HSE06 hybrid DFT gives neutral C at an interstitial site (C_i) in tetragonal Nb5Pd2 (I4/mmm, tetragonal) (periodic cell with 35 atoms) a density of states within about 0.4 eV of the Fermi energy of 0.668 states/eV per atom.
r2SCAN+SOC gives orthorhombic Zr3PtN (Cmcm, orthorhombic) a density of states within about 0.4 eV of the Fermi energy of 0.529 states/eV per atom.
DFT-LDA predicts that a neutral vacancy on the Sn sublattice (V_Sn) (14-fold site) in martensitic NbCo2Sn (periodic cell with 32 atoms) has a density of states within about 0.4 eV of the Fermi energy of 0.930 states/eV per atom, a spin polarisation near the Fermi level of -8.26 %, a total spin moment per cell of 5.367 μB and a maximum spin magnetic moment on a single atom of 0.691 μB.
DFT (PBEsol) gives a neutral Cu vacancy (10-fold site) in CaCu6Sb4 (P3) (33-atom cell) a density of states within about 0.4 eV of the Fermi energy of 0.369 states/eV per atom.
HLE17 predicts that Sr2Ta5O9 (P4/mmm) has a density of states within about 0.4 eV of the Fermi energy of 0.191 states/eV per atom.
AM05 predicts that Cr substituting for Sn in IrSn2 (Fm-3m) (1 in 16) has a density of states within about 0.4 eV of the Fermi energy of 0.466 states/eV per atom, a spin polarisation near the Fermi level of 5.75 %, a total spin moment per cell of 2.453 μB and a maximum spin magnetic moment on a single atom of 2.949 μB.
HSE06 hybrid DFT predicts that a neutral vacancy on the Si sublattice (V_Si) in rhombohedral Co3Al3Si (R-3m, rhombohedral) (periodic cell with 28 atoms) has a density of states within about 0.4 eV of the Fermi energy of 0.263 states/eV per atom, a spin polarisation near the Fermi level of 20.74 %, a total spin moment per cell of 5.184 μB and a maximum spin magnetic moment on a single atom of 0.666 μB.
DFT (PBEsol) gives SnGeSi7C3 (Cm) a density of states within about 0.4 eV of the Fermi energy of 0.200 states/eV per atom and a mixing enthalpy with respect to Cm Ge2Si7C3 and Cm Sn2Si7C3 of 34.37 meV atom⁻¹.
r2SCAN meta-GGA gives monoclinic Nb5WCN5 (Cm, monoclinic) a density of states within about 0.4 eV of the Fermi energy of 0.203 states/eV per atom.
BEEF-vdW gives orthorhombic Ru2IrCo3 (Amm2, orthorhombic) a density of states within about 0.4 eV of the Fermi energy of 1.375 states/eV per atom, a spin polarisation near the Fermi level of 4.22 % and a maximum spin magnetic moment on a single atom of 1.219 μB.
HSE06 hybrid DFT gives rhombohedral Pd7Ag6 (R-3m, rhombohedral) (remark: doubtful) a density of states within about 0.4 eV of the Fermi energy of 0.367 states/eV per atom.
r2SCAN+SOC gives monoclinic HfTi7Zn4N4 (C2/m, monoclinic) (small pair separation) a density of states within about 0.4 eV of the Fermi energy of 0.474 states/eV per atom.
r2SCAN meta-GGA predicts that a Br dopant on a S site (Br_S) (site 2 of 4) in monoclinic ZrSn3S6Te2 (Cm, monoclinic) (sublattice concentration 1/12) has a density of states within about 0.4 eV of the Fermi energy of 0.227 states/eV per atom.
r2SCAN+rVV10 predicts that a Ni dopant on a Cu site (Ni_Cu) in orthorhombic LaScCu4 (Cmmm, orthorhombic) (sublattice concentration 1/16) has a density of states within about 0.4 eV of the Fermi energy of 0.643 states/eV per atom.
HSE06 hybrid DFT gives the (11-20) facet of hexagonal TiPo (P63/mmc, hexagonal) (slab thickness = 9.3 Å) a density of states within about 0.4 eV of the Fermi energy of 0.670 states/eV per atom.
r2SCAN meta-GGA predicts that cubic V12Ir3Rh (Fm-3, cubic) has a density of states within about 0.4 eV of the Fermi energy of 0.748 states/eV per atom and a mixing enthalpy with respect to Pm-3n V3Ir and Pm-3n V3Rh of 0.178 meV atom⁻¹.